First-principles data

At the harmonic transition-state theory on rev-vdW-DF2 level, the splitting of surface-bound N2H4 into 2 surface-bound NH2 fragments on the (110) face of molybdenum already carrying 7.1 CO per square nanometer (cell cross-section 1.12 nm^2) (remark: this method missed its lab check on clean surfaces' barriers) shows a log10 of the forward rate constant in s⁻¹ (200 °C) of 7.5, a log10 of the forward rate constant in s⁻¹ (300 °C) of 8.6, a log10 of the forward rate constant in s⁻¹ (400 °C) of 9.3 and a log10 of the backward rate constant in s⁻¹ (300 °C, per site at unit coverages) of -10.6.
At the DD-RSH-CAM level, interstitial F in Zn2SnO4 [P4122] (remark: a lower state may be missing; the host's gap may be too wide; the guest may have taken a host atom's site; this method missed its lab check) shows a transition level above valence band (+2/+1) of 2.11 eV, a transition level below conduction band (+2/+1) of 2.67 eV, a transition level above valence band (+1/-1) of 2.90 eV and a transition level below conduction band (+1/-1) of 1.88 eV.
According to RPBE, Sb 4-atom cluster supported on TiN(111) with a complete NH layer occupying the next layer of N sites (most stable configuration found, no reaction with the surface) (remark: the same calculation in r2SCAN+rVV10 missed its lab check; another search's cluster is lower in this method; an idealized termination) has a binding energy per atom against free atoms (positive if bound) of 2.14 eV and an energy to split into adsorbed clusters of 2 and 2 atoms of 2.58 eV.
At the r²SCAN ΔSCF on r²SCAN+rVV10 geometries level, a surface Hf atom (bonded to 5 O, and to Cl of the adsorbate; 0.9 Å below the adsorbate-free surface's top heavy atom; Hf-O 1.97 to 2.45 Å, Hf-adsorbate Cl 2.76 Å; one of 2 alike) beside reacted Si2Cl6 (split into Cl4Si2 (on O) and 2 × Cl (on Hf)) on bare monoclinic HfO2(001) (coverage 0.95 per nm²) (remark: its lab check passed, but had no case like this; the surface is metastable, as it has a lower form; other products may be lower; less sure for a transition metal in a compound) shows a core-level Hf 4f7/2 binding-energy shift (relative to the substrate's own line) of -0.30 eV, an initial-state part of the Hf 4f7/2 shift (relative to the substrate's own line) of -0.44 eV and a final-state (screening) part of the Hf 4f7/2 shift (relative to the substrate's own line) of 0.14 eV.